Computed values

## tetragonal ordered AgCuSe0.5Te0.5 in P4mm, No. 99
DFT-HSE06 results
calculated electronic band gap: 0.00 eV

## tetragonal Ir2Cu in I4/mcm, No. 140
DFT-PBEsol results
mean atomic volume: 13.5 Å³ per atom

## orthorhombic ordered Zn0.5Hg0.5Se0.5Te0.5 in Pmm2, No. 25, under biaxial strain of +1% in the (100) plane, other dimensions fixed
SevenNet-0 (machine-learned potential) results
ΔE vs. the undeformed cell: 1.840 meV per atom
average in-plane stress (σ_xx + σ_yy)/2 (tensile > 0): 0.960 GPa

## cubic ScB3N4 in P-43m, No. 215, in the AlB3N4 lattice
DFT-PBEsol results
mean distance to the closest neighbouring atom: 1.630 angstrom
average distance from the Sc site to its 4 nearest neighbors: 1.864 angstrom

## orthorhombic HfVSe4 in Cmmm, No. 65, +3% strain applied along the [100] axis
PET-OMat-S (machine-learned potential) results
mean atomic volume: 24.2 Å³ per atom

## 2H-ScCuO2 in P63/mmc, No. 194, under biaxial strain of +2.4% in the (10-10) plane
DFT-r2SCAN results
remark: without LO-TO splitting
top zone-centre optical mode: 695 cm⁻¹

## cubic CoPt in Pm-3m, No. 221
EAM (force field) results
total-energy difference E − E_P4/mmm: 43.47 meV per atom

## orthorhombic TiV3O8 in Immm, No. 71
DFT-HSE06 results
magnetic moment: 0.25 μB/atom